Q: What does transition-state theory on rev-vdW-DF2//r²SCAN+rVV10 (no better than guessing on published processes) give for the initial uptake of HfCl4 with no inhibitor on adsorbate-free W(110) against non-crystalline Si$_{3}$N$_{4}$ with 4.3 NH$_{2}$ and 4.3 NH per square nanometre (precursor pressure at the surface 10 Pa) (remark: this method missed its lab check on sticking probabilities; first steps on ideal surfaces, not a film's selectivity; one patch of a glass that a learned potential made; the slab has a lower form; this approach missed its lab check on selectivity; uptake on Si3N4 may be too high; uptake on W(110) may be too high)?
A: The log10 of the relative uptake rate on W(110) versus Si$_{3}$N$_{4}$ at 150 °C is 0.0, the log10 of the relative uptake rate on W(110) versus Si$_{3}$N$_{4}$ at 250 °C is 0.0 and the log10 of the relative uptake rate on W(110) versus Si$_{3}$N$_{4}$ at 350 °C is 0.0.